crystal	space group	case	functional	volume [A^3/atom]
Sc3InN4	Cmmm, no. 65	-	r²SCAN	11.8
LaYO3	P3m1, no. 156	P = 2.5 GPa	GGA-PBEsol	14.4
KCaWNbO6	F-43m, no. 216	-	PET-OMat-S (machine-learned potential)	13.3
TaHfW2N4	Pmm2	Pmm2 order with 22% unlike pairs	r²SCAN	10.7
AlGaF6	R-3, no. 148	(0001) in-plane biaxial strain of +2.25%	GGA-PBE	12.4
NaBiTi2O6	R3, no. 146	-	GGA-PBE	12.1
cubic Rb3Bi	Fm-3m, no. 225	-	GGA-PBEsol	44.3
GaAlBAs3	P3m1, no. 156	(0001) in-plane biaxial strain of -0.8%	DFT-LDA	19.1